r²SCAN run on hexagonal Zr5AlSn3 (space group P6_3/mcm), (10-10) slab, Sn-terminated, with Zr beneath finished: electron work function = 4.3 eV
HSE run on delafossite CuGaO2, (01-12) slab, O-terminated, with CuGa beneath, from the bulk band edges finished: EA = 3.4 eV
r²SCAN with HSE06 band edges run on sphalerite (ZnS), H_i finished: E_ZPL (hole capture, initial charge -1) = 1.74 eV, Franck–Condon shift for hole capture at charge -1 = 0.75 eV, average phonon energy ⟨ħω⟩ for hole trapping at a defect of charge -1 = 20 meV, lower-bound Huang-Rhys factor for capture of a hole by the defect with charge -1 = 38.0, classical activation barrier to radiationless hole capture at a centre of charge -1 = 0.32 eV, peak emission energy E_em for hole capture at charge -1 (if radiative) = 0.99 eV
r²SCAN with HSE06 band edges run on Sr2CuGaO3S (space group P4/nmm), O vacancy, site 4f at 0.75 0.25 0.29, in the growth that favours it most (remark: further charges may be stable) finished: formation energy in the +2 charge state with the Fermi level at the valence band maximum = 0.72 eV, formation energy in the +1 charge state with the Fermi level at the valence band maximum = 1.65 eV, formation energy in the 0 charge state with the Fermi level at the valence band maximum = 2.66 eV
r²SCAN+rVV10 run on triclinic C9H7NaO7 (space group P-1), (101) slab, O-terminated, with H beneath finished: displacement of surface oxygen atoms away from the middle of the slab = -0.17 Å
r²SCAN with HSE06 band edges run on H-LaBO3 (space group P2_1/m), O_i, in the growth that favours it most (remark: further charges may be stable) finished: E_form (E_F at midgap) = -0.18 eV
r²SCAN run on orthorhombic LiSrBS3 (space group Pnma), (100) slab, terminated by half a plane of Li, with S beneath finished: occupied surface-state level above the bulk VBM = 0.21 eV, azimuthally averaged tensile surface stress = 0.3 N/m
HSE run on orthorhombic MgHg2Se3 (space group Imm2), Vac_Mg finished: ε(4+/2+) − E_v = 0.31 eV, E_c − ε(4+/2+) = 0.66 eV, ε(2+/0) − E_v = 0.60 eV, E_c − ε(2+/0) = 0.37 eV, ε(0/2-) − E_v = 0.66 eV, E_c − ε(0/2-) = 0.31 eV